Computed values

Formula & Space group & Theory & Result \\
\hline
Al$_{2}$Ge$_{4}$O$_{11}$ & P$\bar{1}$ & rVV10 & mass per unit volume 3.636 g/cm³; mean nearest-neighbour distance 1.765 Å; unit-cell edge length a 5.335 Å; lattice parameter b 5.353 Å; c 9.594 Å; average Ge-site bond length (4 nearest neighbors) 1.782 Å \\
ZrVN & P3m1 & r2SCAN & mass per unit volume 6.503 g/cm³; mean nearest-neighbour distance 2.117 Å; unit-cell edge length a 3.076 Å; c 4.866 Å; average Zr-site bond length (3 nearest neighbors) 2.246 Å \\
Hg$_{3}$ZnSeTe$_{3}$ & Cm & r2SCAN & mass per unit volume 7.294 g/cm³; mean nearest-neighbour distance 2.668 Å; unit-cell edge length a 14.92 Å; lattice parameter b 4.497 Å; c 7.773 Å; β (conventional cell) 99.79 degrees \\
indium gallium aluminum antimonide (InGa$_{2}$AlSb$_{4}$) & Amm2 & r2SCAN & mass per unit volume 5.221 g/cm³; mean nearest-neighbour distance 2.682 Å; unit-cell edge length a 4.418 Å; lattice parameter b 8.835 Å; c 12.52 Å; average Sb-site bond length (4 nearest neighbors) 2.708 Å \\